Computed values

wurtzite GaN [P63mc], interstitial Ru by r2SCAN -> Ru–N nearest-neighbour bond length for charge +3 2.11 angstrom, Ru–N nearest-neighbour bond length for charge +2 2.20 angstrom, Ru–N nearest-neighbour bond length for charge +1 2.19 angstrom, Ru–N nearest-neighbour bond length for charge -1 1.98 angstrom